Computed values

ZrNbSe4 (I-4m2, tetragonal) by r2SCAN → (ρλ)_c 67.70 10⁻¹⁶ Ω m²
Ti2RhAl3 (P3m1, trigonal) by PBEsol (remark: doubtful) → (ρλ)_c 95.48 10⁻¹⁶ Ω m²
NiMgGe (P4/nmm), on the lattice of NiAlGe by r2SCAN → (ρλ)_c 13.71 10⁻¹⁶ Ω m²
Ag2Ni3As (R-3m, rhombohedral) by r2SCAN → (ρλ)_c 12.77 10⁻¹⁶ Ω m²
LaSiGe (P6/mmm, hexagonal) by PBEsol → (ρλ)_c 14.40 10⁻¹⁶ Ω m²
WN (P-62m, hexagonal), on the lattice of TaN by r2SCAN → (ρλ)_c 6.696 10⁻¹⁶ Ω m²
SrMgSi3 (I-4m2, tetragonal) by PBEsol → (ρλ)_c 19.38 10⁻¹⁶ Ω m²
ordered Hf2In0.5Al0.5 (P-6m2, hexagonal) by r2SCAN → (ρλ)_c 8.710 10⁻¹⁶ Ω m²
BaSr2AlO (P4/mmm, tetragonal), on the lattice of BaSr2InO by r2SCAN → (ρλ)_c 29.84 10⁻¹⁶ Ω m²
YNi2GeP (I4mm), on the lattice of YRu2GeP by r2SCAN → (ρλ)_c 9.905 10⁻¹⁶ Ω m²
Ba2NiAgAs2 (P-6m2, hexagonal) by PBEsol (remark: doubtful: two programs disagree under PBEsol) → (ρλ)_c 703.8 10⁻¹⁶ Ω m²
SrMgPdGe2 (I-4m2, tetragonal) by r2SCAN → (ρλ)_c 21.05 10⁻¹⁶ Ω m²
SrMgZn3 (I-4m2, tetragonal) by r2SCAN → (ρλ)_c 12.51 10⁻¹⁶ Ω m²
CaGa4 (I4/mmm, tetragonal) by PBEsol → (ρλ)_c 49.37 10⁻¹⁶ Ω m²
Ta2CoAl3 (R-3m, rhombohedral) by r2SCAN → (ρλ)_c 12.79 10⁻¹⁶ Ω m²
Ti2Pd3Ag (P4mm, tetragonal), on the lattice of Hf2Pd3Ag by PBEsol → (ρλ)_c 29.59 10⁻¹⁶ Ω m²
Ti3Mo2Ni (P4/mmm), on the lattice of Ti3Mo2Al by PBEsol → (ρλ)_c 12.42 10⁻¹⁶ Ω m²
Sc2RuAgC (P4/mmm) by r2SCAN → (ρλ)_c 9.939 10⁻¹⁶ Ω m²
Mg2B (R-3m) by PBEsol → (ρλ)_c 15.82 10⁻¹⁶ Ω m²
Mg3Y2Hf (P4/mmm, tetragonal) by r2SCAN → (ρλ)_c 42.40 10⁻¹⁶ Ω m²
TaHfMoRh (P4mm, tetragonal), on the lattice of TaNbMoRh by PBEsol → (ρλ)_c 34.40 10⁻¹⁶ Ω m²
SrCa2Si (P4/mmm, tetragonal) by PBEsol → (ρλ)_c 15.88 10⁻¹⁶ Ω m²
LaPt3Cu2 (P6/mmm, hexagonal), on the lattice of LaNi3Cu2 by PBEsol → (ρλ)_c 7.603 10⁻¹⁶ Ω m²
Ti3Zn2Si (P4/mmm, tetragonal), on the lattice of Ti3Zn2Ga by PBEsol → (ρλ)_c 31.59 10⁻¹⁶ Ω m²